The F–Si complex (F_{O}–Si_{La}) in hexagonal La₂O₃ (charge +1, spin 1/2, on the O site with 6 La at a mean 2.73 Å, about C1 symmetry, nucleus: La with 7 O at 2.34 to 2.79 Å, 3.85 Å from the atom with the most spin) was studied in DFT-HSE06 (remark: hardly checked against measurements for such a metal; this charge is never the stable one; the cell is far too small for this state; the orbital term is left out, and may be large; the isotropic part lacks core polarization), where its isotropic ¹³⁹La hyperfine coupling a equals 24.0 MHz and its axial ¹³⁹La hyperfine coupling b (A∥ = a + 2b) equals -0.38 MHz.